Computed values

| compound | space group | experimental value | functional | remark | theoretical energy band gap [eV] |
|---|---|---|---|---|---|
| CdRuTeO6 | P-31c | - | HSE06 | - | 1.82 |
| Bi3GaSb2O11 | Pc | - | HSE06 | - | 4.25 |
| cubic Sm₃DyN₄ | Pm-3m | - | HSE06 | 4f levels left out | 0.69 |
| MgPtSi | Pnma | MgPtSi (phase not stated): band gap = 0 eV (a metal, no gap) | HSE06 | - | 0.00 |
| Cu2SnP2 | P-3m1 | - | r2SCAN | - | 0.00 |
| Zn4B2O7 | C2 | - | HSE06 | - | 3.77 |
| tetragonal AuGaI₄ | I-4 | - | HSE06 | - | 2.86 |
| FeNiZn2 | P4/mmm | - | r2SCAN | - | 0.00 |
| triclinic C₂₂H₁₂N₄ | P-1 | - | HSE06 | - | 1.09 |
| orthorhombic CaScPu₂O₈ | Pmmn | - | HSE06 | - | 2.64 |
| hexagonal Sc₂Fe₃Pt | P6₃/mmc | - | r2SCAN | - | 0.00 |
| MnPaSi2O8 | I-4m2 | - | r2SCAN+U | - | 0.00 |
| orthorhombic CaMn₂O₂(PO₄)₂ | Fddd | - | HSE06 | - | 1.43 |
| rhombohedral Ca₃SF₃ | R-3 | - | HSE06 | - | 1.85 |
| tetragonal ZrTiPdCu | P4mm | - | r2SCAN | - | 0.00 |
| tavorite LiV(PO₄)F | - | - | HSE06 | - | 3.37 |
| triclinic C₇H₇NO₃ | P-1 | - | HSE06 | - | 3.06 |
| rhombohedral Hf₄SnS₈ | R-3m | - | HSE06 | - | 0.00 |
| K2MgSnO4 | I-4 | - | HSE06 | - | 4.42 |
| Na2BaBr4 | Cmcm | - | HSE06 | - | 5.25 |
| orthorhombic AlF₃ | Cmmm | AlF3 (R-3c): band gap = 11.0 eV (approximate value) | HSE06 | - | 10.05 |
| monoclinic Mn₂CrO₅ | P2/c | - | HSE06 | - | 1.74 |
| monoclinic NaBa₄F₁₀ | C2/m | - | r2SCAN | - | 1.70 |
| tetragonal Hf₂Pt₂InSb | I-42d | - | HSE06 | - | 1.18 |